Computed values

Bi$_{2}$BrClTe$_{2}$ (space group P3m1) | r2SCAN | E$_{g}$ (r2SCAN, no SOC): 1.47 eV
CsCeCuS3 (space group Cmcm) | r2SCAN | E$_{g}$ (r2SCAN, no SOC): 0.85 eV
Ca2SiS8O28 (space group P21/c) | r2SCAN | E$_{g}$ (r2SCAN, no SOC): 6.03 eV
K2NaOI (space group P4/mmm) | r2SCAN | E$_{g}$ (r2SCAN, no SOC): 1.81 eV
barium strontium silver phosphide (BaSrAg$_{2}$P$_{2}$) (space group P$\bar{3}$m1) | r2SCAN | E$_{g}$ (r2SCAN, no SOC): 0.40 eV
ordered MgBr$_{0.5}$Cl$_{1.5}$ (space group R$\bar{3}$m) | r2SCAN | E$_{g}$ (r2SCAN, no SOC): 6.04 eV
rubidium calcium lead fluoride (Rb$_{3}$Ca$_{2}$PbF$_{9}$) (space group P$\bar{3}$m1) | r2SCAN | E$_{g}$ (r2SCAN, no SOC): 5.59 eV
fluoranil (space group P2$_{1}$/c) | r2SCAN | E$_{g}$ (r2SCAN, no SOC): 1.79 eV
HgScCl3 (space group R-3) | r2SCAN | E$_{g}$ (r2SCAN, no SOC): 1.01 eV
potassium indium antimonide (KInSb) (space group C2/m) | r2SCAN | E$_{g}$ (r2SCAN, no SOC): 0.44 eV
yttrium metaphosphate (space group Cc) | r2SCAN | E$_{g}$ (r2SCAN, no SOC): 6.49 eV
LiCuGa2S4 (space group I-4) | r2SCAN | E$_{g}$ (r2SCAN, no SOC): 2.06 eV
TlAuI6 (space group P-1) | r2SCAN | E$_{g}$ (r2SCAN, no SOC): 0.75 eV
rubidium zinc arsenide (Rb$_{2}$Zn$_{5}$As$_{4}$) (space group Cmcm) | r2SCAN | E$_{g}$ (r2SCAN, no SOC): 0.56 eV
AsGeInS (space group P3m1) | r2SCAN | E$_{g}$ (r2SCAN, no SOC): 0.85 eV
KLaO$_{6}$RaW (space group F$\bar{4}$3m) | r2SCAN | E$_{g}$ (r2SCAN, no SOC): 2.98 eV